Q: What does rev-vdW-DF2 give for the reaction Ru(Me-amd)* → Ru(CH3NC(CH2)NCH3)* + H* on Ru(10-11) (Me-amd: N,N'-dimethylacetamidinate) (remark: this method puts whole depositions too far uphill)?
A: The energy of reaction with all species adsorbed separately is -0.35 eV.

Task: estimate the r2SCAN+rVV10 result for the reaction BH3(g) → BH2* + H* (dissociative adsorption) at the two atoms of one dimer (bare Si and bare Si) on otherwise H-covered Si(001) with a (2×1) reconstruction (2.36 nm² simulation cell) (remark: not checked against measurements).
Answer: reaction energy with the separated reactants as the zero of energy, to the product -2.30 eV

Task: estimate the r2SCAN+rVV10//rev-vdW-DF2 result for cleavage of hydrogen from surface-bound N(CH3)2, with CH3NCH2 and H both staying adsorbed, on CoSi2(111) terminated by silicon (remark: not checked against measurements).
Answer: energy of reaction with all species adsorbed separately 0.22 eV

Q: What does optB88-vdW//rev-vdW-DF2 give for BNB* → BN* + B* on Mo(321) (remark: not checked against measurements)?
A: The energy of reaction with all species adsorbed separately is -0.65 eV.

Task: estimate the r2SCAN+rVV10 result for the reaction Si-O + NH3 → Si-NH2 + H-O of one molecule with one Si-O bond in standard-density a-SiO2 network prepared by the bond-switch technique (min. found across such bonds) (remark: this method missed its lab check on reaction energies; the glass is a bond-switching model).
Answer: energy of reaction from the separated gas molecule and glass, negative when energetically favored -0.44 eV

Q: What does optB88-vdW//rev-vdW-DF2 give for the reaction AlBr2I* → AlBrI* + Br* on Al-terminated Al3Ta(110) (remark: this method puts whole depositions too far uphill)?
A: The energy of reaction with all species adsorbed separately is 0.33 eV.

Q: What does rev-vdW-DF2//r2SCAN+rVV10 give for the reaction O-[C4H12NSi]* + Ti(NMe2)4 → O-Ti(NMe2)3* + [C4H12NSi]NMe2* (Ti(NMe2)4 = tetrakis(dimethylamido)titanium) at a full inhibitor layer of bis(dimethylamino)dimethylsilane (bound by SiMe2(NMe2)2 + H* → SiC4H12N* + C2H7N; 2.0 per nm²) on amorphous TiO2 with 4.1 OH per 100 Å² of surface (1.46 nm² periodic slab model) (remark: not checked against measurements; one patch of a glass that a learned potential made)?
A: The adsorbed-product state energy with respect to the isolated reactants is -0.11 eV.

Q: What does optB88-vdW//rev-vdW-DF2 give for the Al(CH3)2Cl2 + RhCl2 → Al(CH3)Cl2 + Rh(CH3)Cl2 reaction with all species adsorbed on Al/Rh-terminated RhAl(110) (remark: this method puts whole depositions too far uphill)?
A: The energy of reaction with all species adsorbed separately is -0.11 eV.

Task: estimate the optB88-vdW//rev-vdW-DF2 result for the reaction Ir(acac)(CO)2* + H* → Ir(CO)2* + Hacac* on Al/Ir-terminated IrAl(110) (Hacac: acetylacetone (enol), acac: acetylacetonate) (remark: this method puts whole depositions too far uphill).
Answer: energy of reaction with all species adsorbed separately 0.00 eV

Q: What does optB88-vdW//rev-vdW-DF2 give for CHC* → CH* + C* on Rh(111) (remark: not checked against measurements)?
A: The energy of reaction with all species adsorbed separately is -0.45 eV.

Q: What does optB88-vdW//r2SCAN+rVV10 give for the reaction N-H* + MoOCl4 → N-MoCl4(OH)* on AlN(0001) with 3/4 ML NH2 and 1/4 ML NH3 on the top-layer Al atoms (1.00 nm² periodic slab model) (remark: not checked against measurements; other bonds change too; the polar slab has an unscreened field)?
A: The energy of the adsorbed products relative to the separated reactants, with surface annealing is -0.71 eV.

Q: What does optB88-vdW//r2SCAN+rVV10 give for the reaction acetone → C3H6O* (in which its C bonds to the surface's N) on pristine TiN(100) (1.16 nm² periodic slab model) (remark: not checked against measurements)?
A: The adsorbed-product state energy with respect to the isolated reactants is -0.70 eV.

Q: What does optB88-vdW//rev-vdW-DF2 give for the reaction Mo((CH3)3CNH)(NH2)* → Mo((CH3)3CNH)(NH)* + H* on Mo/N-terminated β-Mo2N(001) (remark: this method puts whole depositions too far uphill; the program warned about an electronic state)?
A: The energy of reaction with all species adsorbed separately is 0.04 eV.

Q: What does RPBE//rev-vdW-DF2 give for NH3* → NH2* + H* on W(110) (remark: not checked against measurements)?
A: The energy of reaction with all species adsorbed separately is -0.72 eV.

Q: What does r2SCAN+rVV10 give for the reaction PH3(g) → PH2* + H* (dissociative adsorption; PH2 goes to the Si atom and H to the Sb atom) at the two atoms of one dimer (bare Si and bare Sb) on clean Si(001)-2×1 (2.36 nm² cell) (remark: not checked against measurements)?
A: The reaction energy with the separated reactants as the zero of energy, to the product is -0.60 eV.

Task: estimate the rev-vdW-DF2 result for cleavage of oxygen from surface-bound MoOI3, with MoI3 and O both staying adsorbed, on Mo3Si(110) terminated by silicon (remark: this method puts whole depositions too far uphill).
Answer: energy of reaction with all species adsorbed separately -0.14 eV

Q: What does rev-vdW-DF2 give for the reaction Ni(Me-amd)* + H* → Ni* + HMe-amd* on Si-terminated NiSi2(111) (HMe-amd: N,N'-dimethylacetamidine, Me-amd: N,N'-dimethylacetamidinate) (remark: this method puts whole depositions too far uphill)?
A: The energy of reaction with all species adsorbed separately is 0.75 eV.

Task: estimate the PBE0-D3(BJ) on r2SCAN+rVV10 geometries result for the reaction Si-OH + H2O → Si-OH + H2O of one molecule with one Si-OH bond in amorphous SiO2 network averaging 1/6 OH group per Si atom (model stoichiometry Si36O75H6) (cleavage of one 1.61 Å bond chosen for a low-lying transition state, between an attacked Si bonded to 4 O and a leaving O bonded to 1 H and 1 Si with a bond angle of 120°) (remark: the same calculation in r2SCAN+rVV10 missed its lab check on reaction energies; the glass is a bond-switching model; an exchange, so it measures only a rearrangement of the glass).
Answer: final-state energy relative to the free reactant molecule and pristine glass (by-product in the gas phase, negative if exoergic) -0.01 eV

Task: estimate the r2SCAN+rVV10 result for the reaction MeSO3H → O3SMe* + H* (by O-H scission; MeSO3H = methanesulfonic acid) on amorphous HfO2 with 6.7 OH per 100 Å² of surface (1.19 nm² periodic slab model) (remark: not checked against measurements; one patch of a glass that a learned potential made).
Answer: adsorbed-product state energy with respect to the isolated reactants -2.15 eV

Q: What does rev-vdW-DF2 on r2SCAN+rVV10 geometries give for the reaction Si-O + HF → Si-F + H-O of one molecule with one Si-O bond in organosilica glass (SiCOH) with Si:CH3 = 3:1 (model composition Si30C10O55H30) (min. found across such bonds) (remark: the same calculation in r2SCAN+rVV10 missed its lab check on reaction energies; the glass is a bond-switching model)?
A: The energy of reaction from the separated gas molecule and glass, negative when energetically favored is -0.89 eV.

Task: estimate the r2SCAN+rVV10//rev-vdW-DF2 result for scission of CH3C* into CH2C* and H* on γ-TiAl(110) terminated by Al (remark: not checked against measurements; the slab's lower magnetic state isn't used).
Answer: energy of reaction with all species adsorbed separately 0.02 eV

Q: What does r2SCAN+rVV10 give for the reaction CoCp2 → Co(C5H5)* + C5H5* (CoCp2 = bis(cyclopentadienyl)cobalt) at a full inhibitor layer of acetylacetone (enol) (bound by Hacac → C5H7O2* + ½ H2; 2.7 per nm²) on bare Cu(111) (1.48 nm² cell) (remark: not checked against measurements; the inhibitors move aside, over an unknown barrier)?
A: The adsorbed-product state energy with respect to the isolated reactants is -0.65 eV.

Task: estimate the RPBE//rev-vdW-DF2 result for the reaction Al(CH3CH(CH2)CH3)(iPr-amd)* → Al(iPr-amd)* + CH3CH(CH2)CH3* on Al-terminated θ-CuAl2(001) (iPr-amd: N,N'-diisopropylacetamidinate) (remark: this method puts whole depositions too far uphill).
Answer: energy of reaction with all species adsorbed separately 0.12 eV

Task: estimate the rev-vdW-DF2 result for the elementary step *OH → *H + *O on the Al/Ni-terminated (110) surface of NiAl (remark: not checked against measurements).
Answer: energy of reaction with all species adsorbed separately -0.37 eV